| Compound | Space group | Case | Method | Remark | Substitution energy [eV] |
|---|---|---|---|---|---|
| HfZrNb2N4 | P3m1 | W substituting for Nb (site 1 of 2), 1 in 8 | HSE | - | 2.44 |
| Y₃Pd₂Sn₃ | P31m, #157 | Pt_Pd, 1-in-6 replacement | GGA-PBEsol | - | -0.49 |
| V₄Co₅Sb₅ | I-4, #82 | Zr_V, 1-in-8 replacement | r2SCAN+rVV10 | - | -0.39 |
| InNiBi | F-43m | Al substituting for Ni, 1 in 8 | PET-OMat-S (machine-learned potential) | - | 0.73 |
| Sr₆PtBi₂ | P-62m, #189 | Hf_Sr (11-fold site), 1-in-18 replacement | r²SCAN | - | 2.56 |
| ScRhAu₂ | I-4m2, #119 | Cu_Au (site 2 of 2), 1-in-16 replacement | GGA-PBEsol | - | 0.57 |
| UWB₄ | Cmmm, #65 | Sr_U, 1-in-4 replacement | SevenNet-l3i5 (machine-learned potential) | - | 1.94 |
| Mn₃SnC | Pm-3m, #221 | P_C, 1-in-8 replacement | GGA-PBEsol | - | 1.47 |
| KAuS₃ | C2/c, #15 | Sr_K, 1-in-6 replacement | MACE-MPA-0 (machine-learned potential) | doubtful: it relaxed to a cell whose proportions differ from the given one's by over 8% | -1.24 |
| ordered GaTe₀.₃₇₅S₀.₆₂₅ | P1, #1 | Se_S (site 4 of 5), 1-in-10 replacement | HSE06+D3(BJ) | doubtful: the cell isn't fully relaxed | 0.23 |
| Cs₂RbInI₄ | P2/m, #10 | S_I (next to 3 Cs, 1 In and 2 Rb), 1-in-16 replacement | HSE | - | 1.68 |
| HfFePdAl | I-4m2 | Pb substituting for Al, 1 in 8 | GGA-PBEsol | - | 1.76 |
| Sc₂S₃ | Fddd, #70 | In_Sc (site 2 of 2), 1-in-16 replacement | r2SCAN+D3(BJ)-ATM | - | 4.10 |
| Ba2ZnO2Cl2 | C2/m | Sb substituting for Zn, 1 in 6 | r²SCAN | - | 2.52 |
| Ti₃C₂Si MAX phase | - | S_C, 1-in-16 replacement | r²SCAN | - | 0.39 |
| Pu3Si2 | P4/mbm | Al substituting for Si, 1 in 12 | BEEF-vdW | doubtful: it includes the strain energy of another functional's geometry | 1.16 |
| In3Ga3As5Sb | Pmm2 | Zn substituting for In (next to 4 As), 1 in 6 | PBEsol+D3 | doubtful: it includes the strain energy of another functional's geometry | 0.32 |
| Ti₆PtSn | Pm-3, #200 | Au_Pt, 1-in-4 replacement | HSE | - | 1.44 |
| wurtzite CdTe | P63mc | Se substituting for Cd, 1 in 18 | r²SCAN | - | 2.47 |
| Pt3Al | I4/mcm | Au substituting for Pt (site 1 of 2), 1 in 24 | HSE | doubtful: it includes the strain energy of another functional's geometry | 0.70 |
| RuSn2 | I4/mcm | Bi substituting for Ru, 1 in 8 | SOGGA11 | doubtful: it includes the strain energy of another functional's geometry | 1.86 |
| Sc₈C₃Se₃O | R-3m, #166 | N_C, 1-in-6 replacement | PET-OMAD-S (machine-learned potential) | - | -2.41 |
| Y₁₀In₃Te₃ | P-62m, #189 | Br_Te, 1-in-6 replacement | GGA-PBEsol | - | 0.93 |
| Ti₂NiB₂ | P4/mbm, #127 | Co_Ni, 1-in-8 replacement | MACE-MPA-0 (machine-learned potential) | - | -0.19 |